Computed values

Q: What does r2SCAN+rVV10 give for benzene adsorbed on amorphous SiO2 with 2.1 OSiMe3 and 2.1 OH per nm² (coverage 0.69 per nm², intact) (remark: one small patch, and a learned potential made the glass; the surface is metastable, as it has a lower form)?
A: The deformation energy of the surface is 0.15 eV, the deformation energy of the adsorbate is 0.00 eV, the interaction energy of the deformed adsorbate and surface is -0.60 eV and the nonlocal dispersion term of the adsorption energy is -0.32 eV.